{"formula": "Sr2Mg5Ga3", "sg": "#38", "xc": "r2SCAN meta-GGA", "remark": "doubtful: the cell and its end members may not have kept one structure", "formation energy referenced to the I4/mmm phases of SrGa4 and SrMg4 [meV atom⁻¹]": -116.3}